BaGaAlTe4 [P4/nbm], vanadium atom occupying a gallium lattice site / r²SCAN+rVV10 with HSE06 band edges / no-phonon line energy for electron trapping by the defect in charge state +1 1.31 eV / relaxation energy for electron capture in charge state +1 0.22 eV / mean phonon energy Eph for capture of an electron by the +1 charge state 21 meV / lower-bound estimate of the Huang–Rhys parameter S for electron trapping in charge state +1 10.7 / classical barrier for electron capture by multiphonon emission at a center of charge +1 1.33 eV / peak emission energy Eem for electron capture at charge +1 (if radiative) 1.09 eV